Cs3AuCl2 [I4/mmm]
functional: GGA-PBEsol
enthalpy of formation: -1.4 eV per atom

Na4Cl3Br [Pm-3m]
functional: r2SCAN+D3(BJ)
enthalpy of formation: -2.1 eV per atom

Ta2W4Mo [R-3m]
functional: GGA-PBEsol
enthalpy of formation: -0.1 eV per atom

MgSn3Se4 [Cmmm]
functional: MS2
remark: doubtful: it includes the strain energy of another functional's geometry
enthalpy of formation: -0.6 eV per atom

BaMg2As2 [I4/mmm]
functional: PET-OMAD-S (machine-learned potential)
enthalpy of formation: -0.9 eV per atom

Co1 La1 Pd1 Ti2 [I4mm]
functional: r²SCAN
enthalpy of formation: -0.3 eV per atom

Al3 In3 Y2 [Pmmm]
functional: r²SCAN
enthalpy of formation: -0.4 eV per atom

Al2 Ga1 N4 Sc1 [Cm]
functional: r²SCAN
enthalpy of formation: -1.4 eV per atom

Li2 Rb1 Sb1 [Amm2]
functional: SevenNet-0 (machine-learned potential)
enthalpy of formation: -0.5 eV per atom

As4 Au2 Ba3 Cd2 [P-3m1]
functional: HSE
enthalpy of formation: -0.9 eV per atom

Ta1 W2 [Cmmm]
functional: HSE
enthalpy of formation: -0.1 eV per atom

SrPd2Ga [R-3m]
functional: r2SCAN+SOC
enthalpy of formation: -0.7 eV per atom

Ca4MgSe5 [R-3m]
functional: optB86b-vdW
remark: doubtful: it includes the strain energy of another functional's geometry
enthalpy of formation: -2.0 eV per atom

Cd1 Na1 Rb1 S2 [I-4m2]
functional: HSE
enthalpy of formation: -1.0 eV per atom

Ga3AlN2P2 [Amm2]
functional: PET-OMAD-S (machine-learned potential)
enthalpy of formation: -0.4 eV per atom

Ag1 Ca1 O4 Sb1 [I-4]
functional: HSE
enthalpy of formation: -1.5 eV per atom

Au2 Cu1 Nb3 Zn6 [Cmmm]
functional: DFT-LDA
remark: doubtful: it includes the strain energy of another functional's geometry
enthalpy of formation: -0.1 eV per atom

Bi4 Cl1 I3 S4 [P3m1]
functional: r2SCAN+D3(BJ)
enthalpy of formation: -0.7 eV per atom

Ba1 F4 Sr1 [P4/mmm]
functional: GGA-PBEsol
enthalpy of formation: -3.9 eV per atom

Co6 Ga3 Nb1 Ti2 [Immm]
functional: r2SCAN+rVV10
remark: doubtful: it includes the strain energy of another functional's geometry
enthalpy of formation: -0.5 eV per atom

Hf1 N6 Nb3 V2 [P3m1]
functional: GGA-PBEsol
enthalpy of formation: -1.3 eV per atom

As1 K2 Li4 Sb1 [Pmm2]
functional: HSE
enthalpy of formation: -0.7 eV per atom

Ir6Al2B [Fm-3m]
functional: PET-MAD-S 1.6 (machine-learned potential)
enthalpy of formation: -0.5 eV per atom

BaPdNiSi [R3m]
functional: GGA-PBEsol
enthalpy of formation: -0.6 eV per atom

Br6 Li2 Na1 Sb1 [R-3]
functional: GGA-PBEsol
enthalpy of formation: -1.3 eV per atom

In2 Te1 [Cmcm]
functional: BEEF-vdW
enthalpy of formation: -0.2 eV per atom
experiment: In2 Te1 (phase not stated): formation enthalpy -19.1 kcal/mol (298 K)

TiW2C2 [Immm]
functional: GGA-PBEsol
enthalpy of formation: -0.4 eV per atom

Co3 Ti1 Zn2 [P4/mmm]
functional: PET-OMat-S (machine-learned potential)
enthalpy of formation: -0.2 eV per atom

Ge1 Sc2 Se4 [R-3m]
functional: DFT-LDA
enthalpy of formation: -0.6 eV per atom

RbK2Cu3P2 [R-3m]
functional: r²SCAN
enthalpy of formation: -0.4 eV per atom

Hf4 N2 S1 Zn1 [P-6m2]
functional: GGA-PBEsol
enthalpy of formation: -1.4 eV per atom

Be1 Cd2 Pb1 S4 [I-42m]
functional: PET-OMat-S (machine-learned potential)
enthalpy of formation: -0.6 eV per atom